DFT results

When Ga5PAsSb3 (R3m, rhombohedral) is calculated with PET-OMAD-S (machine-learned potential), the volume is 25.5 Å3/atom.
When MoLuO4Br (P-1, triclinic) ([001] axis strained uniaxially by -0.8%) is calculated with DD-RSH-CAM+SOC, the calculated E_gap is 4.20 eV.
When NiFePt2Ca4N2 (I4/mmm, tetragonal) is calculated with MS-PBEl (remark: doubtful: it includes the strain energy of another functional's geometry), the E_f is -0.56 eV atom⁻¹.
We ran DFT-PBEsol on Ta3MgC (Pm-3m, cubic) and found that its B0 is 198 GPa.
We ran DFT-r2SCAN on MgPb3Se2Te2 (R3m, rhombohedral) (-1% equibiaxial strain in (10-10)) (remark: without LO-TO splitting) and found that its maximum zone-center phonon frequency (no LO-TO splitting) is 215 1/cm.
We ran SG4 on In2Mg6N (Fm-3m, cubic) (remark: doubtful) and found that its DOS within ~0.2 eV of EF is 0.380 states/eV per atom.
We ran DFT-r2SCAN on NdCsO2 (R-3m, rhombohedral) (at a pressure of 4 GPa) and found that its frequency of the lowest Γ-point optical mode (negative values denote imaginary frequencies) is 52.89 1/cm.
When VHfO4 (I4_1md, tetragonal) is calculated with DFT-PBEsol, the DOS within ~0.4 eV of EF is 0.355 states/eV per atom, the spin polarization near EF is 93.48 % and the largest single-site spin moment (m_max) is 0.847 μB.
We ran DFT-HSE06 on Hf3Ba4O10 (I4/mmm, tetragonal) (under +0.75% shear between [100] and [001]) (remark: without LO-TO splitting) and found that its maximum zone-center phonon frequency (no LO-TO splitting) is 714 1/cm.
We ran LDA (VWN) on GaRh3 (Pm-3m, cubic) and found that its DOS within ~0.2 eV of EF is 1.105 states/eV per atom and its average electron speed at the Fermi level is 2.898 10⁵ m/s.
We ran PET-OMat-S (machine-learned potential) on BaSr3Pd (I4mm) and found that its Voigt–Reuss–Hill shear modulus is 7.98 GPa, its VRH-averaged elastic modulus E is 20.02 GPa, its C11 is 31.73 GPa, its C12 is 8.93 GPa, its C13 is 6.67 GPa and its C33 is 18.67 GPa.
When Cu3Ir (Pmmm, orthorhombic) is calculated with PET-OMAD-S (machine-learned potential), the Voigt–Reuss–Hill shear modulus is 56.80 GPa, the VRH-averaged elastic modulus E is 155.1 GPa, the Voigt-Reuss-Hill Poisson ratio ν_VRH is 0.365, the polycrystalline longitudinal sound velocity is 4.532 km s⁻¹, the polycrystalline shear wave velocity is 2.087 km s⁻¹ and the ΘD (elastic) is 304.2 K.
We ran r²SCAN+SOC on HgBeGe2As4 (I-42m, tetragonal) and found that its DOS within ~0.2 eV of EF is 0.041 states/eV per atom.
When Zn3LaSi (P4mm, tetragonal) is calculated with DFT-r2SCAN, the ρλ along the c-axis is 19.63 10⁻¹⁶ Ω m².
When PdPtScY (F-43m, cubic) is calculated with DFT-PBEsol, the volume is 19.0 Å3/atom.
We ran MACE-MPA-0 (machine-learned potential) on Sr2AgO4 (I4/mmm) and found that its Voigt–Reuss–Hill shear modulus is 44.18 GPa, its VRH-averaged elastic modulus E is 114.9 GPa, its C11 is 156.3 GPa, its C12 is 47.74 GPa, its C13 is 66.50 GPa and its C33 is 204.8 GPa.
We ran DFT-PBEsol on Ca4PAsI2 (P2/m, monoclinic) and found that its B0 is 35 GPa.
We ran rVV10 on ScHBrI (R3m, rhombohedral) and found that its B0 is 33 GPa.
We ran DFT-HSE06 on AgBO2 (C2/m, monoclinic) and found that its calculated E_gap is 3.28 eV.
We ran DFT-PBEsol on Ag2RbKO4 (Amm2, orthorhombic) and found that its εs is 6.9.
We ran PBEsol+U on NbGaO4 (I-4, tetragonal) and found that its frequency of the lowest Γ-point optical mode (negative values denote imaginary frequencies) is 53.01 1/cm.
We ran DFT-HSE06 on TlSbF4 (C2, monoclinic) (+1% equibiaxial strain in (001)) and found that its frequency of the lowest Γ-point optical mode (negative values denote imaginary frequencies) is 38.57 1/cm.
We ran OFR2 on CaP4 (P2_1/c, monoclinic) and found that its directional harmonic mean hole mass ⟨1/mh*⟩⁻¹ is 0.604 mₑ.
We ran DFT-r2SCAN on Pb3Sn3Si2 (P3m1, trigonal) (remark: without LO-TO splitting) and found that its maximum zone-center phonon frequency (no LO-TO splitting) is 408 1/cm.